Calculated properties

Compound	Space group	Case	Functional	Remark	Result
Al(CH3CH(CH2)CH3)2Cl* decomposition to Al(CH3CH(CH2)CH3)2* + Cl* on the Al termination of Ni2Al3(10-11)	-	-	harmonic transition-state theory on r2SCAN+rVV10//rev-vdW-DF2	the same calculation in rev-vdW-DF2 missed its lab check on barriers	log10 of the forward rate constant in s⁻¹ at 200 °C 9.4; log10 of the forward rate constant in s⁻¹ at 300 °C 9.9; log10 of the forward rate constant in s⁻¹ at 400 °C 10.3; lg(k_rev/s⁻¹) at 300 °C, site-normalised, unit coverages 7.5; log₁₀ of the surface reaction probability per collision from the gas phase at 300 °C 0.0
HfSiO4	I41/amd	Mn on Hf's site, charge -1, spin 2, about C2v symmetry, nucleus: Mn with 6 O at 1.97 to 2.22 Å, part of the defect and with the most spin	DFT-HSE06	transition-metal guests' couplings missed their lab check; the orbital term is left out, and may be large	lowest-magnitude ⁵⁵Mn principal HFCC A_ii -102 MHz; ⁵⁵Mn principal hyperfine coupling constant of intermediate magnitude -146 MHz; ⁵⁵Mn principal hyperfine coupling constant (largest in magnitude) -218 MHz; core-polarization contribution to the ⁵⁵Mn isotropic hyperfine constant -250 MHz
amorphous In-Ga-Zn oxide (In:Ga:Zn = 2:1:3)	-	O atom (bonded to 1 In, 1 Ga and 2 Zn; 3.15 Å from the defect) at an O vacancy holding one H (charge -1; as H on metal; the missing O was bonded to 2 In and 1 Ga; nearest metals In at 1.9 Å, Ga at 1.9 Å, In at 2.4 Å, Zn at 2.6 Å and Zn at 3.3 Å)	HSE06 on r2SCAN geometries	such values missed their lab check; a learned potential made the glass; it may ionize in a larger cell; metals trap two of the electrons, and in HSE06 such forms are almost never as stable as charge +1	C_Q (e²qQ/h) of ¹⁷O -3.06 MHz
Si-terminated NbSi2(10-12) with 9.8 Si per nm² preadsorbed plus adsorbed atomic Nb	-	in-plane cell area 1.53 nm²	rev-vdW-DF2	the surface itself rearranges	q_Bader(ads) 0.79 e; adsorption-induced work function change -0.06 eV; highest harmonic wavenumber of the adsorbate 196 cm⁻¹
gaseous SiClBrI	-	name: bromochloroiodosilyl radical	G0W0@ωB97X-D3(BJ)//ωB97X-D3(BJ)	not checked against measurements	binding energy of occupied level 1, counted from the highest, with levels of like energy grouped 8.8 eV; binding energy of occupied level 2, counted from the highest, with levels of like energy grouped 10.3 eV; binding energy of occupied level 3, counted from the highest, with levels of like energy grouped 10.6 eV; binding energy of occupied level 4, counted from the highest, with levels of like energy grouped 11.4 eV; binding energy of occupied level 5, counted from the highest, with levels of like energy grouped 11.8 eV; binding energy of occupied level 6, counted from the highest, with levels of like energy grouped 11.9 eV
a-InZnO (In:Zn = 1:5)	-	O atom (bonded to 2 In and 2 Zn; 3.60 Å from the defect) at an O vacancy (charge +2; the missing O was bonded to 1 In and 3 Zn; nearest metals Zn at 2.4 Å, Zn at 2.5 Å, Zn at 2.7 Å, Zn at 3.1 Å and In at 3.1 Å)	DFT-r2SCAN	such values missed their lab check; a learned potential made the glass; includes a lasting rearrangement of the glass	C_Q (e²qQ/h) of ¹⁷O -1.75 MHz; quadrupolar asymmetry parameter η_Q 0.59
gaseous BMe2(OAc)	-	name: (acetato)dimethylborane	binary-encounter-Bethe (BEB) theory on G0W0 levels//ωB97X-D3(BJ)	not checked against measurements	electron energy at which the ionization cross section peaks 80 eV
lone Au ad-atom directly on InAs(110), with no layer in between	-	-	transition-state theory on rev-vdW-DF2 with r2SCAN+rVV10's prefactor	the same calculation in r2SCAN+rVV10 missed its lab check on barriers; the adatom is metastable, as it's lower once it enters or rearranges the surface; only a scale, as the barrier is under 3 kT	adatom hop rate per path along the easy diffusion direction at 25 °C 1.2e+11 s⁻¹; adatom hop rate per path along the easy diffusion direction at 100 °C 1.9e+11 s⁻¹; adatom hop rate per path along the easy diffusion direction at 250 °C 3.2e+11 s⁻¹; adatom hop rate per path along the easy diffusion direction at 400 °C 4.3e+11 s⁻¹
copper	Fm-3m, #225	complex of two manganese atoms replacing two copper atoms, supercell of 108 sites, antiferromagnetically aligned pair, relaxed distance 2.58 Å, unrelaxed 2.53 Å, 4 shared host neighbours	DFT-r2SCAN	-	excess relaxation volume of the pair over the two separated defects combined -0.5 Å3; maximum host-atom displacement 0.05 angstrom; Bader charge on Mn 0.66 e; closest Mn-Cu contact 2.55 angstrom; Mn off-site displacement 0.02 angstrom
N dangling bond backed by two Si and one Al, with the N replaced by Se, near the Si3N4/polar Al0.25Ga0.75N interfaces	-	1.1 Å inside a-Si3N4, from interface 1, the metal face (0001) of Al0.25Ga0.75N against Si3N4	TASK	one site in one model; one charge is only metastable; the glass itself may hold the carrier; involves a charge at which the stack's own anions bond to each other; the defect moves or rebonds away from this site; the carrier is trapped on other atoms nearby; the same calculation in HSE06 missed its lab check	ε(+2/+1) − E_VBM, Al0.25Ga0.75N 0.04 eV
amorphous Si3N4 terminated with 4.3 F and 4.3 NH per nm²	-	O atom (in C2H3O2; bonded to C, and to Si of the surface) of reacted acetic acid (split into C2H3O2 (on Si) and H (on N)), at a coverage of 0.86/nm²	HSE06 ΔSCF on r2SCAN+rVV10 geometries	not checked against measurements; one small patch, and a learned potential made the glass; the surface is metastable, as it has a lower form; other products may be lower	E_B(O 1s) − E_B(O 1s, O bonded to C in AcOH gas) -0.63 eV
surface step HI* + F* → HF* + I* on an Ru(0001) slab carrying 11.8 preadsorbed F atoms per nm²	-	in-plane cell area 1.02 nm²	RPBE//rev-vdW-DF2	not checked against measurements; an adsorbed state may be short-lived	Δ_rE for separately adsorbed species -1.98 eV
a free-standing (-111) film of 6 cation layers cut from monoclinic (P21/c) HfO2	-	bare, doped with 2 Sm for Hf and 1 O vacancy per 44 Å² cell, dopants in the second cation layer	r2SCAN+rVV10	not checked against measurements; includes a move of the O vacancy to the surface	energy of solution of Sm from cubic bixbyite Sm2O3, releasing monoclinic HfO2 0.369 eV per Sm; doping-induced change in the vacuum level difference (dopant-side surface minus opposite surface) -0.21 eV
zinc selenide	-	Ti atom occupying a Zn lattice site, charge +2, atom: Se with 1 Ti at 2.42 Å and 3 Zn at 2.57 to 2.58 Å, 2.4 Å from the defect	PBEsol ΔSCF on r2SCAN geometries	such values missed their lab check, which had only other elements	ΔE_B(Se 3d) relative to the perfect crystal 0.84 eV
hydroxylated anatase TiO2 (001) facet with 4.7 singly coordinated OH groups per nm²	-	surface O atom (bonded to H and Ti, and to Ti of the adsorbate; donating an H bond to O; 0.1 Å above the adsorbate-free surface's top heavy atom) beside the adsorbed product of the step O-TiI3* + H2O → O-TiI2(OH)* + HI (earlier: TiI4 binds at O-H and loses I as HI), at a coverage of 0.78/nm²	PBEsol ΔSCF on r2SCAN+rVV10 geometries	its lab check passed, but had no case like this; the real surface's full reconstruction is left out; the product may have lower forms	E_B(O 1s) (adsorbate-free surface E_vac = 0, calibrated to one experimental line) 536.46 eV; O 1s core-level shift with respect to the substrate line 0.77 eV
intermediate in the gas-phase formation of GaH2(C2H5) and BH2CH2CH3 from GaH(C2H5)2 and BH3 via ligand exchange	-	singlet state, old and new bonds both present	ωB97X-D3(BJ)	-	ΔS with respect to the free reactants at 298 K and 1 bar -163.3 J/(mol K); r(Ga–B) for the extra bond linking the two reactants 2.22 angstrom; Ga-B Mayer bond order (extra bond between the reactants) 0.31; Hirshfeld group charge Q of the atoms originating from the first reactant 0.25 e
bare, unpassivated (10-10) GaN	-	surface Ga atom (bonded to 3 N, and to Cl of the adsorbate; level with the adsorbate-free surface's top heavy atom; one of 2 alike) beside intact adsorbed ZrCl4, at a coverage of 1.01/nm²	PBEsol ΔSCF on r2SCAN+rVV10 geometries	its lab check passed, but had no case like this; its calibration, in a metal, may not carry over	E_B(Ga 2p3/2) (adsorbate-free surface E_vac = 0, calibrated to one experimental line) 1121.83 eV
α-quartz silica	-	complex of a Sn atom occupying a Si lattice site and a Sn atom occupying a Si lattice site, charge -1, spin 1/2, about C1 symmetry, nucleus: Si with 4 O at 1.59 to 1.62 Å, 4.89 Å from the atom with the most spin	DD-PBE0 on HSE06 geometries	a lower, rearranged state exists; the isotropic part lacks core polarization	isotropic hyperfine constant a(²⁹Si) -20.5 MHz; silicon-29 dipolar hyperfine coupling constant (A∥ − A_iso)/2 -1.38 MHz
an O vacancy near the interface of GeO2 on Ge(001)	-	2.1 Å into the amorphous GeO2 from interface 1, total charge 0, reaction: Ge-Ge + HF → Ge-F + H-Ge	HSE06 + transition-state theory with a kT/h prefactor	one path at one site in one model; the reactants have a lower arrangement; not checked against measurements	base-10 logarithm of the zero-point-corrected forward rate in s⁻¹ at 125 °C -12.6; base-10 logarithm of the zero-point-corrected forward rate in s⁻¹ at 400 °C -1.9
iridium monosilicide	Pnma, #62	Pd atom occupying an Ir lattice site, chemical-potential range limited by precipitation of the pure elements or by vacancies forming spontaneously, without other compounds as competing phases	DFT-r2SCAN	not checked against measurements	defect formation energy of dissolved Pd, Ir-rich chemical potentials, bulk Pd reference -0.02 eV; defect formation energy of dissolved Pd, Si-rich chemical potentials, bulk Pd reference -1.48 eV
gallium phosphide	-	complex of a Zn atom occupying a Ga lattice site and a Te atom occupying a P lattice site, minimum-energy configuration at every charge state	DFT-HSE06	not checked against measurements	formation energy relative to the unstrained crystal at -1.5% hydrostatic volume strain, defect charge 0 120 meV; formation energy relative to the unstrained crystal at +1.5% hydrostatic volume strain, defect charge 0 -117 meV; ΔE_f at -2% biaxial strain in the (001) plane, lowest-energy defect orientation, q = 0 178 meV; ΔE_f at +2% biaxial strain in the (001) plane, lowest-energy defect orientation, q = 0 -183 meV; E_form(ε = -1%) − E_form(ε = 0), uniaxial σ ∥ [110], q = 0, lowest-energy orientation 41 meV; E_form(ε = +1%) − E_form(ε = 0), uniaxial σ ∥ [110], q = 0, lowest-energy orientation -47 meV
Ga dangling bond back-bonded to three As atoms near the HfO2/GaAs(110) interface	-	1.0 Å into the GaAs from interface 1, the upper (110) face of GaAs against HfO2, total charge 0, reaction: Ga• + H2 → Ga-H + H	r2SCAN+rVV10	one path at one site in one model; not checked against measurements	reaction energy referenced to isolated reactants, with the products fully separated 1.48 eV
Mo(C6H6)(CO)3* dissociation to Mo(C6H6)(CO)2* + CO* on CO-precovered Mo(110) (9.1 CO nm⁻²)	-	in-plane cell area 1.75 nm²	RPBE//rev-vdW-DF2	the barrier may be too high, as the path starts above the reactants' lowest state	barrier height from the adsorbed reactant to the transition state 1.98 eV; ΔE_TS relative to the clean surface (gas-phase reference for both) 3.03 eV
bare NiSi(010), in the setting Pnma, whose b is the shortest axis	-	Cl atom (bonded to Si) of intact adsorbed SiMe2Cl2, coverage 0.89 per nm²	PBEsol ΔSCF on r2SCAN+rVV10 geometries	its lab check passed, but had no case like this; the thin slab distorts; the surface is metastable, as it has a lower form; at best metastable, as a reacted form is lower	Cl 2p3/2 binding energy (referenced to the Fermi level, calibrated to one measured line) 200.34 eV
monoclinic zirconia	-	complex of a Ga atom occupying a Zr lattice site and a C atom occupying an O lattice site, minimum-energy configuration at every charge state	DFT-HSE06	not checked against measurements	change in defect formation energy at -1.5% volumetric strain under hydrostatic deformation, charge state -3, Fermi level at the VBM 194 meV; change in defect formation energy at +1.5% volumetric strain under hydrostatic deformation, charge state -3, Fermi level at the VBM -140 meV; strain-induced shift in formation energy under -2% in-plane biaxial strain on (001), q = -3, E_F = E_VBM 462 meV; strain-induced shift in formation energy under +2% in-plane biaxial strain on (001), q = -3, E_F = E_VBM -380 meV; change in defect formation energy at -1% strain under uniaxial stress along [100], charge state -3, Fermi level at the VBM 189 meV; change in defect formation energy at +1% strain under uniaxial stress along [100], charge state -3, Fermi level at the VBM -186 meV
a-InZnO (In:Zn = 2:1)	-	Zn atom (bonded to 4 O at 1.96 to 2.09 Å), quenched sample no. 6, free of defects	r2SCAN with semicore states	such values missed their lab check; a learned potential made the glass; the sign means little, as η is near 1	C_Q(⁶⁷Zn) -13.5 MHz
sapphire (alumina)	-	complex of the O vacancy and a C atom occupying an Al lattice site, net magnetization 1 μB (q = 0), 2 μB (q = -1)	DD-r2SCAN	it has rearranged away from the named sites; one charge is never the lowest (negative U); the same atoms are lower as another defect; other motions may carry the capture; one vibration describes it poorly; such barriers missed their lab check, and real ones can be far lower	Marcus barrier for hole capture in charge state -1 0.38 eV
a-In–Ga–Zn–O with cation ratio In:Ga:Zn = 3:2:1	-	In atom (bonded to 4 O; to 6 O without the defect; 3.59 Å from the defect) at an O vacancy holding two H (charge 0; as two H on metals; the missing O was bonded to 2 In and 2 Ga; nearest metals Ga at 1.6 Å, Ga at 1.9 Å, In at 2.9 Å, In at 3.4 Å and In at 3.5 Å)	HSE06 on r2SCAN geometries	such values missed their lab check, which had only other elements; a learned potential made the glass; includes a lasting rearrangement of the glass	¹¹⁵In NMR quadrupolar coupling parameter C_Q 263 MHz
nickel monoaluminide	Pm-3m, #221	randomly distributed substitutional F on Ni sites, 2.8 defects per 100 lattice sites, i.e. 6% of the Ni sublattice, static lattice, directionally averaged	r2SCAN + Kubo-Greenwood on PBEsol geometries	many defects may have changed form on relaxing	residual resistivity ρ_0 30.8 μΩ-cm; concentration-normalised residual resistivity of the defects 11 μΩ cm per % of sites
Br/Si(111), coverage 15.6 Br nm⁻², adsorbed on the clean 2×2 adatom/rest-atom reconstruction	-	surface area of 1.53 nm² per cell	rev-vdW-DF2//r2SCAN+rVV10	a rebuilt layer, which a real surface needn't reach; r2SCAN+rVV10 missed its lab check on level shifts	change in vacuum level on surface modification, aligned to the potential in the slab interior 0.92 eV
intermediate of the gas-phase ligand exchange AlH(CH3CH(CH3)O)(CH3) + BH3 → AlH2(CH3CH(CH3)O) + BH2CH3	-	singlet state, old and new bonds both present	ωB97X-D3(BJ)	-	ΔS with respect to the free reactants at 298 K and 1 bar -166.2 J/(mol K); r(Al–B) for the extra bond linking the two reactants 2.16 angstrom; Al-B Mayer bond order (extra bond between the reactants) 0.39; Hirshfeld group charge Q of the atoms originating from the first reactant 0.21 e
an extra Co atom in amorphous TiSi2O6	-	charge -1, Fermi level at mid-gap, mean over cells' lowest sites	PBEsol on r2SCAN geometries	not checked against measurements; a learned potential made the glass; charge or spin leaves the guest in some cells; an electronic state is unsure; this method may prefer other sites	E_sol (ref. bulk Co) 4.00 eV; incorporation energy relative to an isolated Co atom -1.82 eV